Computed values

When hexagonal NaCu$_{2}$Al$_{3}$ (P6/mmm, no. 191) is calculated with r²SCAN, the bulk modulus is 77 GPa.
We ran r²SCAN on tetragonal LaFeSi (P4/nmm, no. 129) and found that its bulk modulus is 63 GPa.
We ran r²SCAN on tetragonal Fe$_{6}$CoIn (P4/mmm, no. 123) and found that its bulk modulus is 167 GPa.
When L21 Fe$_{2}$TiAl is calculated with r²SCAN, the bulk modulus is 194 GPa.
We ran r²SCAN on TiFeBe2 (Fm-3m) and found that its bulk modulus is 134 GPa.
When PuMnAl2 (Cmcm) is calculated with r²SCAN, the bulk modulus is 74 GPa.
When hexagonal CaY$_{3}$ (P6$_{3}$/mmc, no. 194) is calculated with r²SCAN, the bulk modulus is 34 GPa.
We ran r2SCAN+rVV10 on rhombohedral Ca$_{2}$Pt$_{3}$O$_{8}$ (R$\bar{3}$m, no. 166) and found that its bulk modulus is 137 GPa.
We ran r2SCAN+rVV10 on orthorhombic ordered In$_{0.5}$Ga$_{0.5}$N (Pna2$_{1}$, no. 33) and found that its bulk modulus is 170 GPa.
We ran r2SCAN+rVV10 on orthorhombic LaNi$_{3}$B (Imma, no. 74) and found that its bulk modulus is 132 GPa.
When trigonal La$_{3}$Ga$_{3}$Al$_{2}$SnO$_{14}$ (P321, no. 150) is calculated with r²SCAN, the bulk modulus is 139 GPa.
When orthorhombic ordered Sn$_{0.5}$Ge$_{0.5}$Se (Pmc2$_{1}$, no. 26) is calculated with r2SCAN+rVV10, the bulk modulus is 30 GPa.
When orthorhombic La$_{2}$Au$_{3}$Sb (Pmm2, no. 25) is calculated with r2SCAN+rVV10, the bulk modulus is 84 GPa.
When monoclinic Pr$_{2}$NiRu (P2$_{1}$/m, no. 11) is calculated with r²SCAN, the bulk modulus is 64 GPa.
We ran r²SCAN on tetragonal LaRuGe$_{3}$ (I4mm, no. 107) and found that its bulk modulus is 105 GPa.
We ran r2SCAN+rVV10 on monoclinic Bi$_{2}$In$_{3}$GaSe$_{9}$ (P2$_{1}$/m, no. 11) (no spin) and found that its bulk modulus is 29 GPa.
We ran LDA on hexagonal Hf$_{2}$InN (P6$_{3}$/mmc, no. 194) and found that its bulk modulus is 168 GPa.
We ran r2SCAN+rVV10 on orthorhombic Li$_{2}$BaSi (Pmmn, no. 59) and found that its bulk modulus is 29 GPa.
We ran r2SCAN+U on monoclinic iron(III) arsenate and found that its bulk modulus is 82 GPa.
We ran r²SCAN on orthorhombic LaPtAl$_{4}$ (Cmcm, no. 63) and found that its bulk modulus is 91 GPa.
We ran r²SCAN on LiRu15B24 (P3m1) and found that its bulk modulus is 294 GPa.
When orthorhombic LuNiGa$_{2}$ (Cmcm, no. 63) is calculated with r²SCAN, the bulk modulus is 112 GPa.
We ran r²SCAN on tetragonal Zr$_{4}$TaGe$_{4}$ (P4$_{1}$, no. 76) and found that its bulk modulus is 145 GPa.
When rhombohedral Ba$_{2}$CuO$_{2}$Cl (R$\bar{3}$m, no. 166) is calculated with r²SCAN, the bulk modulus is 47 GPa.